First-principles data

| Crystal | System | Method | Remark | Result |
|---|---|---|---|---|
| amorphous In-Ga-Zn oxide (In:Ga:Zn = 5:1:6) | O atom (bonded to 3 In; 3.16 Å from the defect) at an O vacancy holding one H (charge +1; as H on metal; the missing O was bonded to 2 In and 2 Zn; nearest metals Zn at 2.0 Å, In at 2.1 Å, In at 2.1 Å, Ga at 3.7 Å and Ga at 3.7 Å) | HSE06 on r²SCAN geometries | such values missed their lab check; a learned potential made the glass; includes a lasting rearrangement of the glass | ¹⁷O quadrupole coupling constant (C_Q) 4.62 MHz |
| Ga-Zn-O in the amorphous phase (Ga:Zn at. ratio 1:1) | O atom (bonded to 2 Ga and 1 Zn at 1.81 to 1.89 Å), defect-free, quenched sample 8 | r²SCAN with semicore states | such values missed their lab check; a learned potential made the glass | ¹⁷O quadrupole coupling constant (C_Q) 5.45 MHz |
| In-Ga-O in the amorphous phase (In:Ga at. ratio 1:1) | O atom (bonded to 2 In and 1 Ga; 2.77 Å from the defect) at an O vacancy holding one H (charge +1; as H on metal; the missing O was bonded to 1 In and 2 Ga; nearest metals Ga at 1.6 Å, In at 2.1 Å, Ga at 2.1 Å, In at 3.5 Å and Ga at 3.7 Å) | DFT-r2SCAN | such values missed their lab check; a learned potential made the glass | ¹⁷O quadrupole coupling constant (C_Q) 5.64 MHz; asymmetry parameter η of the electric field gradient tensor 0.20 |
| amorphous In-Ga-Zn oxide (In:Ga:Zn = 4:1:1) | O atom (bonded to 2 Ga and 1 Zn; to 2 Ga and 2 Zn without the defect; 3.95 Å from the defect) at interstitial H (charge -1; as a hydroxyl; nearest metals Ga at 2.5 Å, Ga at 2.5 Å, In at 2.6 Å, In at 2.7 Å and In at 2.8 Å) | HSE06 on r²SCAN geometries | such values missed their lab check; a learned potential made the glass; the structure isn't a minimum in HSE06; metals trap two of the electrons, and in HSE06 such forms are almost never as stable as charge +1; the sign means little, as η is near 1 | ¹⁷O quadrupole coupling constant (C_Q) -4.71 MHz |
| Ga-Zn-O in the amorphous phase (Ga:Zn at. ratio 2:1) | O atom (bonded to 3 Ga; 3.81 Å from the defect) at an O vacancy (charge +2; the missing O was bonded to 2 Ga and 1 Zn; nearest metals Zn at 2.2 Å, Ga at 2.9 Å, Ga at 3.4 Å, Ga at 3.4 Å and Zn at 3.4 Å) | HSE06 on r²SCAN geometries | such values missed their lab check; a learned potential made the glass; includes a lasting rearrangement of the glass | ¹⁷O quadrupole coupling constant (C_Q) 5.08 MHz |
| amorphous Ga-Zn oxide (Ga:Zn = 1:2) | O atom (bonded to 4 Zn at 1.96 to 2.03 Å), defect-free, quenched sample 7 | r²SCAN with semicore states | such values missed their lab check; a learned potential made the glass | ¹⁷O quadrupole coupling constant (C_Q) 5.21 MHz |
| non-crystalline In–Ga–Zn oxide with [In]:[Ga]:[Zn] = 1:3:2 | O atom (bonded to 1 In, 1 Ga and 1 Zn; 3.77 Å from the defect) at interstitial H (charge -1; as H on metal; nearest metals Ga at 1.6 Å, Zn at 2.3 Å, Zn at 2.4 Å, Ga at 2.7 Å and Zn at 3.1 Å) | DFT-r2SCAN | such values missed their lab check; a learned potential made the glass; usually not the lowest form at this charge | ¹⁷O quadrupole coupling constant (C_Q) 6.41 MHz; asymmetry parameter η of the electric field gradient tensor 0.18 |
| In-Zn-O in the amorphous phase (In:Zn at. ratio 1:1) | O atom (bonded to 1 In and 3 Zn; 2.80 Å from the defect) at an O vacancy holding one H (charge -1; as H on metal; the missing O was bonded to 1 In and 3 Zn; nearest metals Zn at 2.2 Å, Zn at 2.2 Å, Zn at 2.2 Å, In at 2.3 Å and Zn at 2.7 Å) | LAK on r²SCAN geometries | such values missed their lab check; a learned potential made the glass; it may ionize in a larger cell; metals trap two of the electrons, and in HSE06 such forms are almost never as stable as charge +1; the sign means little, as η is near 1 | ¹⁷O quadrupole coupling constant (C_Q) 2.52 MHz |
| Ga-Zn-O in the amorphous phase (Ga:Zn at. ratio 1:5) | O atom (bonded to 1 Ga and 3 Zn; 2.81 Å from the defect) at an O vacancy with one H 2.1 Å away (charge -1; as H on metal; the missing O was bonded to 1 Ga and 2 Zn; the metals nearest to the vacant site are Ga at 1.4 Å, Zn at 1.7 Å, Zn at 1.7 Å, Zn at 2.9 Å and Ga at 3.2 Å) | LAK on r²SCAN geometries | such values missed their lab check; a learned potential made the glass; metals trap two of the electrons, and in HSE06 such forms are almost never as stable as charge +1 | ¹⁷O quadrupole coupling constant (C_Q) -2.54 MHz |
| In-Ga-O in the amorphous phase (In:Ga at. ratio 1:2) | O atom (bonded to 2 In and 1 Ga; 2.47 Å from the defect) at an O vacancy holding one H (charge +1; as H on metal; the missing O was bonded to 1 In and 2 Ga; nearest metals Ga at 1.8 Å, Ga at 1.9 Å, In at 2.1 Å, Ga at 3.0 Å and Ga at 3.3 Å) | DFT-r2SCAN | such values missed their lab check; a learned potential made the glass | ¹⁷O quadrupole coupling constant (C_Q) 6.09 MHz; asymmetry parameter η of the electric field gradient tensor 0.38 |
| In-Ga-O in the amorphous phase (In:Ga at. ratio 2:1) | O atom (bonded to 1 In and 2 Ga; 2.78 Å from the defect) at an O vacancy (charge +2; the missing O was bonded to 3 Ga; nearest metals Ga at 2.2 Å, Ga at 2.5 Å, Ga at 2.6 Å, Ga at 2.8 Å and Ga at 3.1 Å) | DFT-r2SCAN | such values missed their lab check; a learned potential made the glass; the structure isn't a minimum in HSE06 | ¹⁷O quadrupole coupling constant (C_Q) 6.27 MHz; asymmetry parameter η of the electric field gradient tensor 0.71 |
| non-crystalline In–Ga–Zn oxide with [In]:[Ga]:[Zn] = 5:1:3 | O atom (bonded to 3 In and 1 Zn at 1.94 to 2.57 Å), defect-free, quenched sample 5 | r²SCAN with semicore states | such values missed their lab check; a learned potential made the glass; the sign means little, as η is near 1 | ¹⁷O quadrupole coupling constant (C_Q) -2.04 MHz |
| In-Ga-O in the amorphous phase (In:Ga at. ratio 3:1) | O atom (bonded to 4 In; 3.28 Å from the defect) at interstitial H (charge -1; as H on metal; nearest metals In at 1.8 Å, In at 1.9 Å, Ga at 2.8 Å, In at 3.1 Å and In at 3.4 Å) | DFT-r2SCAN | such values missed their lab check; a learned potential made the glass; usually not the lowest form at this charge | ¹⁷O quadrupole coupling constant (C_Q) 2.92 MHz; asymmetry parameter η of the electric field gradient tensor 0.16 |
| non-crystalline In–Ga–Zn oxide with [In]:[Ga]:[Zn] = 3:2:1 | O atom (bonded to 1 In and 2 Ga; 3.83 Å from the defect) at interstitial H (charge +1; as a hydroxyl; nearest metals Zn at 2.4 Å, In at 2.6 Å, Zn at 2.8 Å, Ga at 3.2 Å and Ga at 3.4 Å) | LAK on r²SCAN geometries | such values missed their lab check; a learned potential made the glass; the sign means little, as η is near 1 | ¹⁷O quadrupole coupling constant (C_Q) 3.99 MHz |
| amorphous Ga2O3 | O atom (bonded to 3 Ga; 3.30 Å from the defect) at interstitial H (charge -1; as a hydroxyl; nearest metals Ga at 2.3 Å, Ga at 2.5 Å, Ga at 2.7 Å, Ga at 2.8 Å and Ga at 3.0 Å) | DFT-r2SCAN | such values missed their lab check; a learned potential made the glass; metals trap two of the electrons; includes a lasting rearrangement of the glass | ¹⁷O quadrupole coupling constant (C_Q) 5.02 MHz; asymmetry parameter η of the electric field gradient tensor 0.21 |
| amorphous In-Zn oxide (In:Zn = 2:1) | O atom (bonded to 3 In at 2.08 to 2.17 Å), defect-free, quenched sample 7 | r²SCAN with semicore states | such values missed their lab check; a learned potential made the glass | ¹⁷O quadrupole coupling constant (C_Q) 5.54 MHz |
| amorphous Ga-Zn oxide (Ga:Zn = 5:1) | O atom (bonded to 3 Ga at 1.90 to 1.98 Å), defect-free, quenched sample 6 | LAK on r²SCAN geometries | such values missed their lab check; a learned potential made the glass | ¹⁷O quadrupole coupling constant (C_Q) 3.19 MHz |
| non-crystalline In–Ga–Zn oxide with [In]:[Ga]:[Zn] = 2:1:3 | O atom (bonded to 4 Zn; 3.78 Å from the defect) at an O vacancy holding two H (charge +2; as one H on metal and a hydroxyl; the missing O was bonded to 2 In and 2 Zn; nearest metals In at 2.1 Å, In at 2.2 Å, Zn at 2.6 Å, Zn at 3.1 Å and Zn at 3.2 Å) | LAK on r²SCAN geometries | such values missed their lab check; a learned potential made the glass; the sign means little, as η is near 1 | ¹⁷O quadrupole coupling constant (C_Q) 1.34 MHz |
| In-Zn-O in the amorphous phase (In:Zn at. ratio 1:3) | O atom (bonded to 2 In and 2 Zn at 1.95 to 2.12 Å), defect-free, quenched sample 5 | r²SCAN with semicore states | such values missed their lab check; a learned potential made the glass | ¹⁷O quadrupole coupling constant (C_Q) -2.45 MHz |
| non-crystalline In–Ga–Zn oxide with [In]:[Ga]:[Zn] = 3:1:1 | O atom (bonded to 4 In; 3.64 Å from the defect) at an O vacancy holding one H (charge +1; as H on metal; the missing O was bonded to 4 In; nearest metals In at 2.1 Å, In at 2.3 Å, In at 2.3 Å, In at 2.5 Å and In at 3.1 Å) | LAK on r²SCAN geometries | such values missed their lab check; a learned potential made the glass | ¹⁷O quadrupole coupling constant (C_Q) -1.41 MHz |
| non-crystalline In–Ga–Zn oxide with [In]:[Ga]:[Zn] = 1:2:1 | O atom (bonded to 1 In, 1 Ga and 1 Zn; 3.01 Å from the defect) at interstitial H (charge +1; as a hydroxyl; nearest metals Ga at 2.4 Å, Ga at 2.5 Å, Zn at 2.9 Å, In at 3.1 Å and Ga at 3.2 Å) | LAK on r²SCAN geometries | such values missed their lab check; a learned potential made the glass | ¹⁷O quadrupole coupling constant (C_Q) 3.62 MHz |
| amorphous In-Zn oxide (In:Zn = 5:1) | O atom (bonded to 3 In; 3.21 Å from the defect) at an O vacancy with one H 4.1 Å away (charge +1; as H on metal; the missing O was bonded to 4 In; the metals nearest to the vacant site are In at 2.2 Å, In at 2.3 Å, In at 2.5 Å, In at 2.7 Å and Zn at 2.9 Å) | LAK on r²SCAN geometries | such values missed their lab check; a learned potential made the glass | ¹⁷O quadrupole coupling constant (C_Q) 4.43 MHz |
| amorphous In2O3 | O atom (bonded to 4 In; 3.54 Å from the defect) at an O vacancy (charge 0; the missing O was bonded to 3 In; nearest metals In at 1.9 Å, In at 2.0 Å, In at 2.3 Å, In at 2.5 Å and In at 3.4 Å) | LAK on r²SCAN geometries | such values missed their lab check; a learned potential made the glass; it may ionize in a larger cell; includes a lasting rearrangement of the glass | ¹⁷O quadrupole coupling constant (C_Q) 2.45 MHz |
| In-Ga-O in the amorphous phase (In:Ga at. ratio 1:5) | O atom (bonded to 3 Ga at 1.85 to 1.87 Å) (the lower in coupling of 2 such), defect-free, quenched sample 3 | r²SCAN with semicore states | such values missed their lab check; a learned potential made the glass | ¹⁷O quadrupole coupling constant (C_Q) -3.75 MHz |
| amorphous In-Ga-Zn oxide (In:Ga:Zn = 2:1:1) | O atom (bonded to 2 In, 1 Ga and 1 Zn; 2.79 Å from the defect) at interstitial H (charge -1; as H on metal; nearest metals Ga at 1.6 Å, In at 2.6 Å, Ga at 2.7 Å, Zn at 2.7 Å and Ga at 2.8 Å) | HSE06 on r²SCAN geometries | such values missed their lab check; a learned potential made the glass; usually not the lowest form at this charge | ¹⁷O quadrupole coupling constant (C_Q) -2.12 MHz |
| non-crystalline In–Ga–Zn oxide with [In]:[Ga]:[Zn] = 2:3:1 | O atom (bonded to 2 In and 1 Ga; 2.35 Å from the defect) at an O vacancy (charge 0; the missing O was bonded to 2 In, 1 Ga and 1 Zn; nearest metals Zn at 1.6 Å, Ga at 1.7 Å, In at 2.4 Å, In at 2.6 Å and In at 3.5 Å) | HSE06 on r²SCAN geometries | such values missed their lab check; a learned potential made the glass | ¹⁷O quadrupole coupling constant (C_Q) 5.49 MHz |
| In-Zn-O in the amorphous phase (In:Zn at. ratio 1:2) | O atom (neighbours Zn at 1.97 Å (which has 4 O), Zn at 2.03 Å (4 O), In at 2.11 Å (5 O), In at 2.31 Å (6 O); 2.23 Å from the defect) at an O vacancy (charge +2; the missing O was bonded to 2 In and 2 Zn; nearest metals Zn at 1.7 Å, In at 2.2 Å, In at 2.3 Å, Zn at 2.9 Å and Zn at 3.2 Å) | HSE06 on r²SCAN geometries | such values missed their lab check; a learned potential made the glass | ¹⁷O quadrupole coupling constant (C_Q) 1.97 MHz; asymmetry parameter η of the electric field gradient tensor 0.76 |
| In-Zn-O in the amorphous phase (In:Zn at. ratio 1:5) | O atom (bonded to 1 In and 3 Zn; 3.88 Å from the defect) (the higher in coupling of 2 such) at interstitial H (charge +1; as a hydroxyl; nearest metals Zn at 2.3 Å, Zn at 2.4 Å, Zn at 2.8 Å, Zn at 2.8 Å and Zn at 2.8 Å) | LAK on r²SCAN geometries | such values missed their lab check; a learned potential made the glass; the sign means little, as η is near 1 | ¹⁷O quadrupole coupling constant (C_Q) -1.12 MHz |
| amorphous In-Ga-Zn oxide (In:Ga:Zn = 1:1:4) | O atom (bonded to 1 Ga and 2 Zn; 3.04 Å from the defect) at an O vacancy (charge +2; the missing O was bonded to 1 In and 2 Zn; nearest metals Zn at 1.9 Å, Zn at 2.2 Å, Zn at 2.6 Å, In at 3.0 Å and In at 3.4 Å) | DFT-r2SCAN | such values missed their lab check; a learned potential made the glass | ¹⁷O quadrupole coupling constant (C_Q) 4.62 MHz; asymmetry parameter η of the electric field gradient tensor 0.30 |
| non-crystalline In–Ga–Zn oxide with [In]:[Ga]:[Zn] = 1:4:1 | O atom (bonded to 2 Ga and 1 Zn; 3.33 Å from the defect) at an O vacancy holding two H (charge +2; as one H on metal and a hydroxyl; the missing O was bonded to 2 Ga and 1 Zn; nearest metals Ga at 1.9 Å, Ga at 2.2 Å, Zn at 2.6 Å, Ga at 3.0 Å and Ga at 3.6 Å) | HSE06 on r²SCAN geometries | such values missed their lab check; a learned potential made the glass | ¹⁷O quadrupole coupling constant (C_Q) 5.90 MHz |
| non-crystalline In–Ga–Zn oxide with [In]:[Ga]:[Zn] = 10:1:1 | O atom (bonded to 3 In and 1 Zn; 3.13 Å from the defect) at interstitial H (charge -1; as H on metal; nearest metals In at 1.8 Å, Zn at 2.2 Å, In at 2.8 Å, In at 3.2 Å and In at 3.2 Å) | HSE06 on r²SCAN geometries | such values missed their lab check; a learned potential made the glass; usually not the lowest form at this charge; includes a lasting rearrangement of the glass | ¹⁷O quadrupole coupling constant (C_Q) 2.97 MHz |
| non-crystalline In–Ga–Zn oxide with [In]:[Ga]:[Zn] = 1:3:6 | O atom (neighbours Ga at 1.84 Å (which has 4 O), Zn at 1.94 Å (4 O), Zn at 1.98 Å (3 O), Zn at 2.30 Å (4 O); 2.55 Å from the defect) at interstitial H (charge -1; as H on metal; nearest metals Zn at 1.7 Å, Zn at 1.7 Å, Ga at 2.9 Å, Zn at 3.1 Å and Ga at 3.4 Å) | HSE06 on r²SCAN geometries | such values missed their lab check; a learned potential made the glass; usually not the lowest form at this charge | ¹⁷O quadrupole coupling constant (C_Q) -3.26 MHz; asymmetry parameter η of the electric field gradient tensor 0.89 |